Calculated properties

Q: What does r²SCAN+rVV10 on r²SCAN geometries give for one impact of a neutral 25 eV Br atom on a-Si3N4 with F and NH (rearranged structure) (0° incidence, line of flight 1.77 Å from H located 0.7 Å above the top and 1.30 Å from N located at the top, surface temperature 0 K, at the frame of greatest force on the projectile) (remark: not checked against measurements; one trajectory, not a mean; a learned potential made the glass)?
A: The potential energy relative to the slab at rest and the projectile at infinity is 9.42 eV.

Q: What does DFT-r2SCAN give for an O atom (bonded to 1 Ga and 3 Zn; 3.34 Å from the defect) at an O vacancy holding one H (charge -1; as H on metal; the missing O was bonded to 1 Ga and 3 Zn; nearest metals Ga at 1.7 Å, Zn at 1.9 Å, Zn at 2.1 Å, Zn at 2.3 Å and Ga at 3.5 Å) in amorphous gallium-zinc oxide (1:2 Ga:Zn) (remark: such values missed their lab check; a learned potential made the glass; metals trap two of the electrons, and in HSE06 such forms are almost never as stable as charge +1)?
A: The electric quadrupole coupling constant C_Q of the O-17 nucleus is -2.74 MHz and the EFG asymmetry parameter η is 0.88.

Q: What does binary-encounter-Bethe (BEB) theory on G0W0 levels//ωB97X-D3(BJ) give for gaseous In(allyl)3 (name: tris(allyl)indium) (remark: not checked against measurements)?
A: The Maxwell-averaged electron ionisation rate coefficient ⟨σv⟩ at Te = 2 eV is 1.3e-15 m³/s, the Maxwell-averaged electron ionisation rate coefficient ⟨σv⟩ at Te = 3 eV is 8.5e-15 m³/s, the Maxwell-averaged electron ionisation rate coefficient ⟨σv⟩ at Te = 5 eV is 4.7e-14 m³/s and the Maxwell-averaged electron ionisation rate coefficient ⟨σv⟩ at Te = 10 eV is 2.2e-13 m³/s.

Q: What does DFT-PBEsol give for Ni adatom at a close-packed Nb(110) step (remark: the same calculation in r2SCAN+rVV10 missed its lab check on metal adatoms)?
A: The ΔE_ads at the bottom of the step, from the free atom (negative for exothermic adsorption) is -5.732 eV.

Task: estimate the rev-vdW-DF2//r²SCAN+rVV10 result for the reaction O-Cu(hfac)* + N2H4 → O-Cu(NHNH2)* + Hhfac (co-reactant's ligand exchange; following O-H* + Cu(hfac)2 → O-Cu(hfac)* + Hhfac; the grafted Cu is bonded to one O of the surface) on α-cristobalite SiO2(101) surface with a single-silanol density of 4.9 nm⁻² (1.63 nm² surface cell) (remark: r2SCAN+rVV10 missed its lab check on barriers).
Answer: activation barrier relative to the adsorbed state 1.28 eV, transition state energy with respect to the isolated reactants -0.17 eV, reverse barrier from the adsorbed products 0.09 eV and effective energy barrier including the desorption step (largest climb from any state to any later state) 1.38 eV

Task: estimate the r²SCAN+rVV10 on r²SCAN geometries result for interstitially incorporated Ga in amorphous Ga2O3 (q = +3, mean over supercells) (remark: not checked against measurements; a learned potential made the glass; a lower path may be missing).
Answer: overall barrier to travel 10 Å from the most stable position 3.20 eV

Q: What does RPBE on rescaled rev-vdW-DF2 geometries give for Zr in place of one Al atom 2.1 Å below the Al/Ni-terminated NiAl(110) surface (remark: the same calculation in rev-vdW-DF2 missed its lab check on pure metals)?
A: The substitution energy E_sub (Zr on the Al site, elemental solid reference states) is 0.72 eV and the ΔE_seg (this site minus the equivalent site at 4.2 Å depth) is -0.27 eV.

Q: What does r²SCAN with semicore states give for a Ga atom (bonded to 5 O at 1.83 to 2.18 Å) in amorphous Ga-Zn oxide (Ga:Zn = 5:1) (defect-free, quenched sample 4) (remark: such values missed their lab check; a learned potential made the glass)?
A: The quadrupole interaction constant C_Q of the ⁷¹Ga nucleus is -11.8 MHz.

Q: What does LAK on r²SCAN geometries give for an O atom (bonded to 3 In and 1 Zn at 2.16 to 2.22 Å) in amorphous mixed oxide of indium, gallium and zinc in the atomic proportions 3:1:1 (quenched structure 5, no defects) (remark: such values missed their lab check; a learned potential made the glass)?
A: The electric quadrupole coupling constant C_Q of the O-17 nucleus is -2.72 MHz.

Task: estimate the PBE0-D3(BJ) on r²SCAN+rVV10 geometries result for the reaction Hf-O + NH3 → Hf-NH2 + H-O of one molecule with one Hf-O bond in a-Hf2Si2O5N2 (at one representative 2.03 Å Hf–O bond, attacked Hf coordinated by 5 O and 1 N, leaving O by 1 Si and 2 Hf at 84° and 131° to that bond) (remark: not checked against measurements; a learned potential made the glass; other bonds change too; the search is unsure in glasses with a metal).
Answer: energy of the pre-reaction complex relative to the gas-phase molecule and the bare glass 0.08 eV

Q: What does DFT-HSE06 give for an interstitial chromium atom in Ga3AlP4 (P-43m, no. 215) (ordered alloy, chemical potentials referenced to the elemental phases) (remark: a lower state may be missing; a hybrid suits this metal reservoir poorly; not checked against measurements)?
A: The defect formation enthalpy with the Fermi energy at midgap is 1.60 eV, the equilibrium charge state for a mid-gap Fermi level is 1 e, the formation energy at the VBM for charge state +2 is 0.34 eV, the formation energy at the VBM for charge state +1 is 0.46 eV and the formation energy at the VBM for charge state 0 is 2.66 eV.

Task: estimate the DFT-r2SCAN result for titanium disilicide (Cmcm, no. 63) (C49-type, a < c < b, sheared along [100] on (001), with the other five stress components relaxed) (remark: past the first instability in r2SCAN).
Answer: bond length d of the most stretched Si–Si pair at a shear strain of 17.5% 2.793 angstrom, bond length d of the most stretched Si–Si pair at a shear strain of 21% 2.866 angstrom, bond length d of the most stretched Si–Si pair at a shear strain of 24.5% 2.941 angstrom and bond length d of the most stretched Si–Si pair at a shear strain of 28% 3.018 angstrom

Q: What does DFT-PBEsol give for the band of the Al-Cl stretch of Cl bonded to Al (mixed with the Zn-O stretch of O bonded to Al and two Zn; one mode per cell) at the reacting site after the step O-H* + O-AlCl2* → (O)2AlCl* + HCl (earlier: AlCl3 monomer binds at O-H and loses Cl as HCl) on InGaZnO4 (amorphous, surface OH: 6.9 nm⁻²) (cell area 1.2 nm²) (remark: such values missed their lab check in r2SCAN+rVV10; one small patch, and a learned potential made the glass; other bonds also changed, which the equation doesn't show; the product may have lower forms; less sure, as it couples to atoms that were held)?
A: The harmonic wavenumber is 428 cm^-1.

Q: What does r²SCAN with semicore states give for an O atom (bonded to 2 In and 1 Ga at 1.79 to 2.15 Å) in amorphous mixed oxide of indium, gallium and zinc in the atomic proportions 4:1:1 (quenched structure 6, no defects) (remark: such values missed their lab check; a learned potential made the glass)?
A: The electric quadrupole coupling constant C_Q of the O-17 nucleus is 4.44 MHz.

Q: What does rev-vdW-DF2 give for the band of the Hf-O stretch of O bonded to Hf and Si (one mode per cell) at the reacting site after the step O-H* + SiMe3Cl → O-SiMe3* + HCl on hydroxylated monoclinic HfO2(-111) with terminal and bridging OH densities of 2.3 and 2.3 nm⁻² respectively (cell area 1.3 nm²) (remark: not checked against measurements; the product may have lower forms; less sure, as it couples to atoms that were held)?
A: The absolute IR intensity A per cell (E-field perpendicular to the surface) is 7.1 km/mol.

Task: estimate the DFT-r2SCAN result for magnesium-site lead in magnesium monoxide (charge +2, atom: Mg with 6 O at 2.04 to 2.17 Å, 3.1 Å from the defect).
Answer: ground-state Bader charge of Mg 1.67 e and defect-induced change in the Bader charge on magnesium 0.00 e